Simulation summary

| formula | system | method | remark | result |
|---|---|---|---|---|
| the reaction HCOOH* + O* → HCOO* + OH* on Mo(110) precovered with 10.7 O per nm² | 1.12 nm² cell | optB88-vdW//rev-vdW-DF2 | the same calculation in rev-vdW-DF2 missed its lab check on clean surfaces' barriers; the layer has a lower arrangement that the search missed | reverse activation barrier from the separately adsorbed products 0.85 eV; ΔEa,app (covered − clean), with gas-phase reference states 1.01 eV |
| RuO4* → RuO3* + O* on Ru(0001) already carrying 7.9 × 10¹⁴ CO/cm² | cell cross-section 1.02 nm^2 | optB88-vdW//rev-vdW-DF2 | the same calculation in rev-vdW-DF2 missed its lab check on clean surfaces' barriers; the top lies below the separated reactants or products | reverse activation barrier from the separately adsorbed products 0.90 eV; energy of the activated complex relative to the reactant in the gas phase -3.42 eV |